| formula | space group | system | functional | remark | result |
|---|---|---|---|---|---|
| silicon-I | - | substitutional antimony atom next to a substitutional sulfur atom, M_tot = 0 μ_B at q = +1, M_tot = 1 μ_B at q = 0 | DD-r2SCAN | it has rearranged away from the named sites; such values missed their lab check | reorganisation energy λ for q = +1, starting at the q = 0 equilibrium geometry 0.04 eV; dimensionless Huang–Rhys coupling constant S for the defect relaxing in charge state +1 from its charge 0 geometry 1.2; effective phonon energy ħΩ in charge state +1, along the +1/0 configuration coordinate 30 meV; reorganisation energy λ for q = 0, starting at the q = +1 equilibrium geometry 0.03 eV; dimensionless Huang–Rhys coupling constant S for the defect relaxing in charge state 0 from its charge +1 geometry 1.1; effective phonon energy ħΩ in charge state 0, along the +1/0 configuration coordinate 29 meV |
| TaN | P-62m | Ru on Ta's site, the lowest of the inequivalent sites | RPBE on r2SCAN geometries | not checked against measurements; may not be converged with the cell's size | solution energy of Ru relative to bulk Ru and bulk Ta 3.06 eV |
| Mo(CH2CHCH2)Cp(CO)2 adsorbed on Mo(110) precovered with 9.1 O per nm² | - | cell cross-section 1.75 nm^2 | r2SCAN+rVV10//rev-vdW-DF2 | the same calculation in rev-vdW-DF2 missed its lab check on clean surfaces; it may split as it lands | coverage-induced change in adsorption energy from the clean surface (positive if weaker) 1.81 eV |
| uncovered InAs (110) crystal face | - | etch step *AsH + HF(g) → F (on 1 In) + *AsH-H (HF splitting its H-F bond; once the site has reacted with 1 HF), supercell cross-section 1.57 nm² | r2SCAN+rVV10 | not checked against measurements; the product is barely a minimum | E(product) − E(separated reactants) -0.06 eV |
| Ti–O bond cleavage by HCl in the titanium silicate cluster model Ti(OSiH3)2(OH)-OSiH3 in aqueous solution | - | 3 extra explicit H2O, [preassociated etchant] = 1 M, via initial coordination of the entering group to the metal | ωB97M-V/C-PCM//B3LYP-D4 | this method missed its lab check; the metal has fewer neighbors than in many solids, so may react far more easily than its film; the metal may hold too few waters; ωB97M-V's barriers on metals are below measured ones; forms with a further bridge, which can be much lower, were left out | largest free energy barrier at 25 °C measured from the reactants or any preceding on- or off-pathway minimum 61.6 kJ/mol; decadic logarithm of the Eyring–Polanyi rate per bond in s⁻¹ at 25 °C with the pre-formed etchant complex at 1 mol dm⁻³ 2.0 |
| vapor-phase abstraction reaction of Ga(C2H5)3 with oxygen atoms producing Ga(CH3CH)(C2H5)2 and OH | - | - | PBE0-D3(BJ)//ωB97X-D3(BJ) | - | ΔH of reaction at 298 K -45.0 kJ/mol |
| Cl diffusion along the Σ13 (510)[001] symmetric tilt grain boundary in fcc Cu | - | - | DFT (r2SCAN) | this method missed its lab check | activation energy for diffusion along [001] (including any defect formation energy) 1.01 eV; activation energy for diffusion along [1-50] (including any defect formation energy) 2.26 eV; activation energy in the easiest direction minus the bulk value -0.43 eV; activation energy in the easiest direction minus the bulk value, plus the segregation energy -2.13 eV |
| amorphous In-Zn-O with In:Zn = 1:1 | - | In atom (bonded to 5 O; 3.86 Å from the defect) at an O vacancy (charge 0; the missing O was bonded to 3 In; nearest metals In at 2.0 Å, In at 2.3 Å, In at 2.6 Å, Zn at 3.2 Å and Zn at 3.3 Å) | DFT (r2SCAN) | such values missed their lab check, which had only other elements; a learned potential made the glass; it may ionize in a larger cell | nuclear quadrupole interaction constant C_Q(¹¹⁵In) -286 MHz; η (EFG) 0.37 |
| a 6-layer stack of BN in Ab Ca Ab Bc Ca Ab stacking | - | sites lettered from the bottom, anions in capitals | rev-vdW-DF2 with spin-orbit coupling | not checked against measurements | VBM relative to the vacuum level above (at 0.98 of the way from Γ to K) -5.527 eV; VBM weight on layer 1 from the bottom 5 %; VBM weight on layer 2 from the bottom 93 %; VBM weight on layer 3 from the bottom 2 %; VBM weight on layer 4 from the bottom 0.00 %; VBM weight on layer 5 from the bottom 0.00 % |
| Zr grain-boundary diffusion in fcc Al along the Σ5 (210)[001] symmetric tilt boundary | - | - | DFT-PBEsol | the same calculation in r2SCAN missed its lab check | energy of the segregated solute minus that at its most stable site in bulk Al -0.32 eV |
| reduction [Sn(C6H4O2)(OH)4]²⁻ + 2 H⁺ + 2 e⁻ = [Sn(C6H4O2)(OH)2]²⁻ + 2 H2O in aqueous solution | - | ligand, in any protonation state: catecholate | r2SCAN-D4/SMD//B3LYP-D4 with 12 explicit outer waters | the method's mean absolute error on like measurements is 0.30 V | standard electrode potential relative to the standard hydrogen electrode (SHE) -0.25 V |
| polar orthorhombic (Pca21) Hf0.5Zr0.5O2 with Ba on 3.12% of the cation sites and compensating vacancies on 1.56% of the O sites | - | (111) film at -2% biaxial strain, one quasi-random Zr16Hf15BaO63 cell, uniform polarization reversal with oxygen crossing the cation planes, through Pbcm | DFT (r2SCAN) | the same calculation in r2SCAN+rVV10 missed its lab check; real films switch at far lower fields | intrinsic E_c from the steepest slope of the path (forward) 16.5 MV/cm; intrinsic coercive field from the maximum slope of the switching path, backward 18.7 MV/cm |
| SiH2I2* ⟶ SiHI2* + H* on a 17.7 nm⁻² Pt-precovered, Si-terminated PtSi(011) surface (b < a < c) | - | cell cross-section 1.58 nm^2 | rev-vdW-DF2 | the saddle is mainly another motion than the bond's breaking | d_TS(Si-H), breaking bond 1.57 angstrom; ν_imag of the transition state (magnitude, slab frozen) 68 cm^-1; net charge on the adsorbate at the saddle point (Bader partitioning) 0.39 e; ZPE difference between transition state and initial state -0.01 eV |
| Al2La | Fd-3m | interstitial O next to a vacancy of La | LAK + defect scattering theory | not checked against measurements | specific residual resistivity (dilute limit) 48.9 μΩ cm per at.% |
| the aqueous equilibrium [TeO(OH)5]⁻ + C4H6O6 ⇌ [Te(C4H3O6)(OH)4]⁻ + 2 H2O | - | ligand, in any protonation state: L-tartrate | ωB97M-V/C-PCM//B3LYP-D4 with no outer waters | not checked against measurements, and ωB97M-V/SMD's mean absolute error on binding constants is 9.3 log units | log10(K_eq) at T = 25 °C 9.5 |
| polar orthorhombic (Pca21) ZrO2 with Sr on 6.25% of the cation sites and W on 6.25% of the cation sites | - | stress-free, one quasi-random Zr28Sr2W2O64 cell, single domain, axis 1 the long one and 3 along the polarization as counted from fluorite | r2SCAN+rVV10 | not checked against measurements; uncertain, as one strain is very soft | piezoelectric coefficient d33 -4.0 pm/V; piezoelectric coefficient d31 -5.4 pm/V; piezoelectric coefficient d32 -2.7 pm/V; piezoelectric coefficient d15 -3.8 pm/V; piezoelectric coefficient d24 10.3 pm/V |